First-principles data

Y2NiS5 [P21/m] was studied in r²SCAN+rVV10, where its formation energy from the elements equals -1.50 eV/atom. Within r²SCAN+rVV10, orthorhombic CoC4 [Pmmm] is found to have a formation energy from the elements of 0.56 eV/atom.